DFT results

Ba6Sr8Ca [R-3], (10-11) surface, 8.6 Å film; r²SCAN; work function: 2.3 eV
B₄NiZr [Cmmm], substitutional platinum impurity at the nickel site (PtNi), 1 in every 4 substituted; HSE06; substitution energy: 0.8 eV
Y2Rh5As2 [P4/mmm], Ag substituting for Rh (14-fold site), 1 in 20; HSE06; density of states within about 0.4 eV of the Fermi level: 0.302 states/eV per atom
CoRu₃Sc₄ [I4/mmm], neutral interstitial carbon (Cᵢ), 32-atom supercell; HSE06 (remark: doubtful); density of states within about 0.4 eV of the Fermi level: 0.437 states/eV per atom